According to r2SCAN+D4, GaAlSb2 (Pmm2) has a cell volume per atom of 28.8 Å^3/atom.

According to r2SCAN meta-GGA, In2Ga2PSb3 (P3m1) (+1.6% uniaxial strain along [0001], other dimensions held) has a lowest zone-center optical phonon frequency (negative if imaginary) of 30.64 cm-1.

At the SevenNet-0 (machine-learned potential) level, AgInTeSe (I212121) shows a cell volume per atom of 32.1 Å^3/atom.

At the GGA-PBEsol level, cubic BaAg4La (#216) shows a bulk modulus K of 61 GPa.